First-principles data

A neutral P interstitial in YRh3P (space group I4mm) (25-atom cell) was studied in r2SCAN, where its greatest distance moved by any host atom equals 0.987 Å.
Within HSE06, neutral H in an interstitial position in NiBi₂PtO₆ (space group R3, no. 146) (supercell size: 30 atoms) is found to have a greatest distance moved by any host atom of 0.796 Å.